{"compound": "monoclinic Ga₂O₃", "system": "Zn_Ga-S_O complex, charge 0, spin 1/2, on the Ga site with 4 O at a mean 1.84 Å and the O site with 3 Ga at a mean 1.91 Å, about Cs symmetry, nucleus: Ga with 5 O at 1.94 to 2.12 Å and 1 S at 2.32 Å, 2.32 Å from the atom with the most spin, mean of 2 alike", "method": "hybrid DFT (HSE06)", "remark": "this charge is never the stable one; the isotropic part lacks core polarization", "principal ⁶⁹Ga hyperfine value (smallest in size) [MHz]": -49.6, "principal ⁶⁹Ga hyperfine value (middle in size) [MHz]": -49.8, "principal ⁶⁹Ga hyperfine value (largest in size) [MHz]": -51.8}
{"compound": "wurtzite GaN", "space_group": "P6₃mc, hexagonal", "system": "Fe_Ga-Be_Ga complex, charge -1, spin 5/2, about C1 symmetry, nucleus: Ga with 4 N at 1.93 to 1.97 Å, 3.12 Å from the atom with the most spin, mean of 2 alike", "method": "hybrid DFT (HSE06)", "remark": "the isotropic part lacks core polarization", "principal ⁶⁹Ga hyperfine value (smallest in size) [MHz]": 7.46, "principal ⁶⁹Ga hyperfine value (middle in size) [MHz]": 8.39, "principal ⁶⁹Ga hyperfine value (largest in size) [MHz]": 11.2}